First-principles data

According to r2SCAN, orthorhombic CuPd3Mn2 (space group Pmmm, no. 47) has a magnetization M of 0.00 Bohr magnetons per atom. According to r2SCAN, La3Y4 (space group I4/mmm) has a magnetization M of 0.00 Bohr magnetons per atom. At the r2SCAN level, monoclinic Mn3Zr2Si4 (space group P21/c, no. 14) shows a magnetization M of 0.00 Bohr magnetons per atom. According to r2SCAN, rhombohedral Pd2Co7La3 (space group R-3m, no. 166) has a magnetization M of 0.15 Bohr magnetons per atom.